Simulation summary

compound; space group; case; theory; remark; net spin moment of the cell [μB]; largest spin moment on one atom [μB]
VP2O7; P1; S_O center (site 2 of 4), 1 in 28; PBEsol; doubtful: it relaxed to a cell whose proportions differ from the given one's by over 8%; 4; 0.733
Ga2AlB3As6; Cm; B_i^0 center, 48-atom cell; r²SCAN+D3(BJ); -; 0.997; 0.180
Mg2CoWO6; R3; neutral Li interstitial, 40-atom cell; PBEsol; -; 11; 2.352
In7GaAs6Sb2; Pm; neutral In vacancy (site 2 of 7), 32-atom cell; PBEsol; doubtful; 0.460; 0.038
AgCoCl3; -; v_Ag^0 center in a sheet, 20-atom cell; vdW-DF2; not the ground state; 13; 2.485
Mg3MnN3; Cmcm; v_Mn^0 center, 28-atom cell; r²SCAN+rVV10; -; 1; 0.895
Mo6CoAg; Pm-3; neutral Ag-on-Co antisite, 32-atom cell; HSE12s; doubtful; 8.907; 2.566
thallium molybdate; C2; vanadium replacing Mo, 1 in 4; PBEsol; -; 1; 0.224